vitreous MgAl2O4, reaction Al-O + HF → Al-F + H-O of one molecule with one Al-O bond, for cleavage of an individual 1.84 Å Al–O bond chosen for a low-lying transition state, target Al bearing 5 O, departing O shared by 2 Al and 1 Mg at 94° and 141° to that bond
functional: PBE0-D3(BJ) on r2SCAN+rVV10 geometries
remark: a learned potential made the glass
calculated electronic gap of the cell at k = 0 before the gas molecule enters: 6.06 eV
calculated zone-centre energy gap of the cell before the neighbouring molecule reacts: 6.05 eV

amorphous Al3O3N, reaction Al-O + HCl → Al-Cl + H-O of one molecule with one Al-O bond, at one 1.76 Å bond picked as typical, with the attacked Al bonded to 2 O and 2 N, and the leaving O to 3 Al at angles of 93° and 137° to the bond
functional: PBE0-D3(BJ) on r2SCAN+rVV10 geometries
remark: a learned potential made the glass
calculated electronic gap of the cell at k = 0 before the gas molecule enters: 5.47 eV
calculated zone-centre energy gap of the cell before the neighbouring molecule reacts: 5.58 eV

vitreous GeSe, reaction Ge-Ge + NH3 → Ge-NH2 + H-Ge of one molecule with one Ge-Ge bond, at one 2.5 Å bond picked for a low transition state and for a low product, with the attacked Ge bonded to 3 Se and 1 Ge, and the leaving Ge to 4 Ge at angles of 82°, 107° and 112° to the bond
functional: PBE0-D3(BJ) on r2SCAN+rVV10 geometries
remark: a learned potential made the glass
calculated electronic gap of the cell at k = 0 before the gas molecule enters: 1.97 eV
calculated zone-centre energy gap of the cell before the neighbouring molecule reacts: 2.01 eV
calculated Γ-point band gap of the cell at the transition state: 2.12 eV
calculated Γ–Γ gap of the periodic cell in the product configuration: 2.11 eV

vitreous Y2Si2O7, reaction Si-O + HF → Si-F + H-O of one molecule with one Si-O bond, for cleavage of an individual 1.57 Å Si–O bond chosen for a low-lying transition state, target Si bearing 4 O, departing O shared by 1 Si and 2 Y at 125° and 140° to that bond
functional: PBE0-D3(BJ) on r2SCAN+rVV10 geometries
remark: a learned potential made the glass; the highest of 2 saddles; the attacked bond doesn't fully break
calculated Γ-point band gap of the cell at the transition state: 6.67 eV

borosilicate glass with an atomic ratio B:Si = 4:15 (modeled as Si30B8O72), reaction Si-O + H2 → Si-H + H-O of one molecule with one Si-O bond, attack on Si bonded to 4 O, cleaving one typical 1.62 Å bond to O that bridges 2 Si at 136°
functional: PBE0-D3(BJ) on r2SCAN+rVV10 geometries
remark: the glass is a bond-switching model
calculated electronic gap of the cell at k = 0 before the gas molecule enters: 8.25 eV
calculated zone-centre energy gap of the cell before the neighbouring molecule reacts: 8.26 eV
calculated Γ-point band gap of the cell at the transition state: 7.24 eV
calculated Γ–Γ gap of the periodic cell in the product configuration: 8.19 eV

vitreous ZrSiO4, reaction Si-O + NH3 → Si-NH2 + H-O of one molecule with one Si-O bond, one site selected for a low-lying product, d(Si–O) = 1.68 Å, attacked Si with 4 O neighbors, leaving O with 1 Si and 2 Zr, ∠ at O = 101° and 129° from this bond
functional: PBE0-D3(BJ) on r2SCAN+rVV10 geometries
remark: a learned potential made the glass
calculated electronic gap of the cell at k = 0 before the gas molecule enters: 6.17 eV
calculated zone-centre energy gap of the cell before the neighbouring molecule reacts: 6.18 eV
calculated Γ-point band gap of the cell at the transition state: 6.24 eV
calculated Γ–Γ gap of the periodic cell in the product configuration: 6.32 eV

hydrogenated amorphous SiC with 42 atomic percent hydrogen (simulated as Si40C44H60), reaction Si-Si + CH3OH → Si-OCH3 + H-Si of one molecule with one Si-Si bond, representative site, bond length 2.38 Å, first shell of attacked Si: 3 C + 1 Si, first shell of leaving Si: 3 C + 1 Si at 97°, 109°, 115° to the bond
functional: PBE0-D3(BJ) on r2SCAN+rVV10 geometries
remark: the glass is a bond-switching model
calculated electronic gap of the cell at k = 0 before the gas molecule enters: 4.67 eV
calculated zone-centre energy gap of the cell before the neighbouring molecule reacts: 4.67 eV
calculated Γ-point band gap of the cell at the transition state: 4.14 eV
calculated Γ–Γ gap of the periodic cell in the product configuration: 4.69 eV

amorphous SiOCN containing 11 atomic percent hydrogen (modeled as Si40O40N18C10H14), reaction Si-C + H2S → Si-SH + H-C of one molecule with one Si-C bond, reacting bond 1.98 Å, picked for a low TS and a low product, attacked Si CN = 2 O + 1 N + 1 C, leaving C CN = 2 H + 2 Si, angles to the bond 97°/109°/140°
functional: PBE0-D3(BJ) on r2SCAN+rVV10 geometries
remark: the glass is a bond-switching model
calculated electronic gap of the cell at k = 0 before the gas molecule enters: 6.46 eV
calculated zone-centre energy gap of the cell before the neighbouring molecule reacts: 6.36 eV
calculated Γ-point band gap of the cell at the transition state: 5.18 eV
calculated Γ–Γ gap of the periodic cell in the product configuration: 6.55 eV

vitreous CaMgSi2O6, reaction Mg-O + NH3 → Mg-NH2 + H-O of one molecule with one Mg-O bond, one representative bond (d = 1.96 Å), attacked Mg with 4 O neighbours, leaving O with 1 Si, 1 Mg and 1 Ca neighbours at 104° and 127° to the bond
functional: PBE0-D3(BJ) on r2SCAN+rVV10 geometries
remark: a learned potential made the glass; the attacked bond doesn't fully break
calculated Γ-point band gap of the cell at the transition state: 6.10 eV
calculated Γ–Γ gap of the periodic cell in the product configuration: 5.68 eV

vitreous Y2O3, reaction Y-O + NH3 → Y-NH2 + H-O of one molecule with one Y-O bond, single 2.12 Å bond chosen for low E_TS, 5 O around the attacked Y and 4 Y around the leaving O, whose other bonds make 96°, 98° and 160° with this one
functional: r2SCAN+rVV10
remark: a learned potential made the glass
calculated electronic gap of the cell at k = 0 before the gas molecule enters: 4.14 eV
calculated zone-centre energy gap of the cell before the neighbouring molecule reacts: 4.19 eV

vitreous Zn2SiO4, reaction Si-O + H2 → Si-H + H-O of one molecule with one Si-O bond, one typical scissile bond of 1.68 Å, first coordination shell of the attacked Si: 4 O, of the leaving O: 1 Si, 3 Zn at 87°, 108° and 108° from the bond
functional: PBE0-D3(BJ) on r2SCAN+rVV10 geometries
remark: a learned potential made the glass; reducing the cations instead may be far more favourable; the highest of 2 saddles
calculated Γ-point band gap of the cell at the transition state: 4.75 eV

vitreous La2O3, reaction La-O + CH3OH → La-OCH3 + H-O of one molecule with one La-O bond, single 2.37 Å bond chosen for low E_TS, 5 O around the attacked La and 4 La around the leaving O, whose other bonds make 103°, 112° and 139° with this one
functional: PBE0-D3(BJ) on r2SCAN+rVV10 geometries
remark: a learned potential made the glass; the molecule falls apart with no barrier; the attacked bond doesn't fully break
calculated Γ–Γ gap of the periodic cell in the product configuration: 5.57 eV

vitreous MgSiO3, reaction Mg-O + NH3 → Mg-NH2 + H-O of one molecule with one Mg-O bond, one Mg–O bond (1.97 Å, chosen for a low saddle-point energy), Mg under attack 4-fold coordinated by O, leaving O shared by 1 Si and 2 Mg at 91° and 141° to the bond
functional: PBE0-D3(BJ) on r2SCAN+rVV10 geometries
remark: a learned potential made the glass
calculated electronic gap of the cell at k = 0 before the gas molecule enters: 6.43 eV
calculated zone-centre energy gap of the cell before the neighbouring molecule reacts: 6.68 eV

vitreous GeO2, reaction Ge-O + HCl → Ge-Cl + H-O of one molecule with one Ge-O bond, attack on Ge bonded to 4 O, cleaving one typical 1.74 Å bond to O that bridges 2 Ge at 127°
functional: r2SCAN+rVV10
remark: a learned potential made the glass
calculated electronic gap of the cell at k = 0 before the gas molecule enters: 3.92 eV
calculated zone-centre energy gap of the cell before the neighbouring molecule reacts: 3.29 eV

vitreous GeS2, reaction S-S + HCl → S-Cl + H-S of one molecule with one S-S bond, one bond chosen as typical (2.06 Å), attacked S coordinated by 1 S and 1 Ge, leaving S by 1 S and 1 Ge, angle to the bond 95°
functional: PBE0-D3(BJ) on r2SCAN+rVV10 geometries
remark: a learned potential made the glass
calculated electronic gap of the cell at k = 0 before the gas molecule enters: 3.00 eV
calculated zone-centre energy gap of the cell before the neighbouring molecule reacts: 3.04 eV
calculated Γ–Γ gap of the periodic cell in the product configuration: 3.11 eV

vitreous Ta3N5, reaction Ta-N + H2S → Ta-SH + H-N of one molecule with one Ta-N bond, single 2.06 Å bond picked for low TS energy, attacked Ta 6-fold coordinated by N, leaving N 3-fold coordinated by Ta with its other bonds at 100° and 144° to this one
functional: PBE0-D3(BJ) on r2SCAN+rVV10 geometries
remark: a learned potential made the glass; the molecule falls apart with no barrier; the search may have missed a lower form
calculated Γ–Γ gap of the periodic cell in the product configuration: 2.63 eV